Simulation summary

formula  symmetry  system  functional  remark  result  measured
ordered Si₀.₇₅Ge₀.₂₅C  P4̄3m, cubic  -  DFT (r2SCAN)  -  crystallographic density Dx 3.973 g cm⁻³; average nearest-neighbor distance 1.900 Å; cell parameter a 4.408 Å; average distance between Si and its 4 nearest neighbours 1.892 Å; average distance between Ge and its 4 nearest neighbours 1.962 Å  -
Ba2CaSiO5  P-42m  -  hybrid DFT (HSE06)  -  theoretical band gap 4.21 eV  -
Ga₃AlP₃Sb  Amm2, orthorhombic  in the unit cell of Ga₃AlAs₃Sb  hybrid DFT (HSE06)  -  min. optical phonon freq. at Γ (imag. as negative) 66.27 1/cm  -
VTiCN  P4/nmm  -  DFT (PBEsol)  -  density of electronic states g(E) within roughly 0.2 eV on either side of the Fermi level 0.514 states/eV per atom; shear modulus (VRH average) 212.7 GPa; isotropic Young's modulus in the Voigt–Reuss–Hill (VRH) scheme 517.9 GPa; C11 599.1 GPa; C12 215.5 GPa; C13 128.2 GPa  -
PdB  Cmcm  -  DFT (r2SCAN)  -  crystallographic density Dx 9.345 g cm⁻³; average nearest-neighbor distance 2.012 Å; cell parameter a 3.466 Å; cell length b 7.684 Å; c-axis length 3.129 Å; average distance from the Pd site to its 7 nearest neighbors 2.402 Å  -
NiGe2  Fm-3m  -  r2SCAN+rVV10  doubtful  density of electronic states g(E) within roughly 0.4 eV on either side of the Fermi level 0.302 states/eV per atom  -
ZrAuCu₂  Pmm2, orthorhombic  in the unit cell of ZrAuAg₂  HSEsol+SOC  -  theoretical band gap 0.00 eV  -
antimony tribromide  P1̄, triclinic  1 GPa  HSE06+D3(BJ)  -  min. optical phonon freq. at Γ (imag. as negative) 50.14 1/cm  -
NaLuPoTe  R3m  1 + 1 superlattice  DFT (r2SCAN)  -  V/N 31.8 Å3/atom  -
ordered Ba₅Sb₀.₅P₃.₅  C2, monoclinic  -  DFT (r2SCAN)  doubtful  orientationally averaged electronic relative permittivity εr,∞ 8.383; orientationally averaged refractive index in the long-wavelength limit 2.895  -
PbZn3SeTe3  Pmm2  -  DFT (LDA)  -  ΔEf -0.31 eV/atom  -
K₃NaTe₄O₁₀  Pm, monoclinic  -  SG4  -  orientationally averaged electronic relative permittivity εr,∞ 3.050; orientationally averaged refractive index in the long-wavelength limit 1.746  -
Cd₃Hg₂S₄Te  Imm2, orthorhombic  -  DFT (r2SCAN)  -  V/N 27.4 Å3/atom  -
Na₂LiSbS₄  P4̄2m, tetragonal  -  r2SCAN+rVV10  -  ΔEf -0.90 eV/atom  -
magnesium cyanamide  R3̄m, rhombohedral  -  vdW-DF  -  V/N 11.5 Å3/atom  -
W₄Se₃STe₄  Cm, monoclinic  -  SOGGA  doubtful: it includes the strain energy of another functional's geometry  ΔEf -0.36 eV/atom  -
Al₄PAs₂Sb  R3m, rhombohedral  uniaxially strained by +3% along [0001], zero transverse strain  DFT (r2SCAN)  -  average nearest-neighbor distance 2.485 Å; shortest P–X distance (X in the first shell) 2.418 Å; longest P bond length in the first coordination shell 2.465 Å  -
silver aluminium sulfide  R3̄m, rhombohedral  -  hybrid DFT (HSE06)  -  crystallographic density Dx 4.179 g cm⁻³; average nearest-neighbor distance 2.377 Å; cell parameter a 3.541 Å; c-axis length 21.85 Å; average distance from the S site to its 4 nearest neighbors 2.398 Å  AgAlS2 (chalcopyrite, I-42d): density = 3.94 g/cm³
ordered BaS₀.₂₅Se₀.₇₅  P4/mmm, tetragonal  -  PET-OMat-S (machine-learned potential)  -  min. optical phonon freq. at Γ (imag. as negative) 39.40 1/cm  -
hexagonal GeSb4Te7  P-3m1  +2.4% uniaxial strain along [1-100], other dimensions held  r2SCAN+rVV10  -  total energy per atom referenced to zero strain 4.512 meV per atom; uniaxial stress σ (positive in tension) 1.853 GPa  -
zinc metagermanate  Amm2, orthorhombic  -  r2SCAN+D3(BJ)-ATM  without LO-TO splitting  ω_max(Γ) 853 1/cm  -
BaCaAu₂Ag₂  P3̄m1, trigonal  -  LDA (VWN)  -  density of electronic states g(E) within roughly 0.2 eV on either side of the Fermi level 0.303 states/eV per atom  -
TiNb₂Fe₂Pd  I4mm, tetragonal  -  DFT (PBEsol)  -  K0 214 GPa  -
Sc4Se3O4  Amm2  -  hybrid DFT (HSE06)  -  crystallographic density Dx 4.755 g cm⁻³; average nearest-neighbor distance 2.217 Å; cell parameter a 8.017 Å; cell length b 3.579 Å; c-axis length 11.70 Å; average distance from the Sc site to its 4 nearest neighbors 2.116 Å  -
NbPd₂Al  P4/mmm, tetragonal  -  MACE-MPA-0 (machine-learned potential)  -  shear modulus (VRH average) 72.97 GPa; isotropic Young's modulus in the Voigt–Reuss–Hill (VRH) scheme 191.4 GPa; C11 241.3 GPa; C12 129.8 GPa; C13 133.6 GPa; C33 244.4 GPa  -
CdAlSbSe  R3m, rhombohedral  biaxially strained by -2% in the (0001) plane  DFT (PBEsol)  -  total energy per atom referenced to zero strain 7.347 meV per atom; half-trace of the in-plane stress tensor (compression negative) -2.109 GPa  -
SrIn3  R-3m  -  hybrid DFT (HSE06)  -  density of electronic states g(E) within roughly 0.2 eV on either side of the Fermi level 0.339 states/eV per atom; average vF 7.367 10⁵ m/s  -
BaAg₂AuZn  I4mm, tetragonal  -  DFT (r2SCAN)  -  density of electronic states g(E) within roughly 0.2 eV on either side of the Fermi level 0.387 states/eV per atom; isotropically averaged Drude plasma energy 4.781 eV; bare in-plane plasma frequency ωp,ab 4.654 eV; Drude ħω_p (c-axis component) 5.027 eV; orientationally averaged ρλ figure of merit 17.26 10⁻¹⁶ Ω m²; ρ0λ within the basal plane 18.02 10⁻¹⁶ Ω m²  -
TaVWRu  P4mm  -3% uniaxial strain along [110]  r2SCAN+D3(BJ)  -  density of electronic states g(E) within roughly 0.2 eV on either side of the Fermi level 0.420 states/eV per atom; average vF 3.688 10⁵ m/s; total energy per atom referenced to zero strain 12.10 meV per atom; uniaxial stress σ (positive in tension) -8.541 GPa  -
TaRhIrAl  Pmmm, orthorhombic  -  DFT (PBEsol)  -  min. optical phonon freq. at Γ (imag. as negative) -39.87 1/cm  -
ScAu5  F-43m  -  DFT (PBEsol)  -  crystallographic density Dx 15.56 g cm⁻³; average nearest-neighbor distance 2.841 Å; cell parameter a 7.603 Å; average distance from the Sc site to its 16 nearest neighbors 3.187 Å  -
ordered CdS₀.₂Se₀.₈  I4̄, tetragonal  -  HISS  -  theoretical band gap 2.02 eV  -